With r2SCAN+rVV10, we obtain for Cs2Sb3Te6 (C2/m, #12) a plasma frequency for light polarized along a of 1.75 eV, a plasma frequency along the b axis of 1.70 eV, a plasma frequency along the c axis of 1.44 eV and an intraband plasma frequency maximised over crystal directions of 2.27 eV.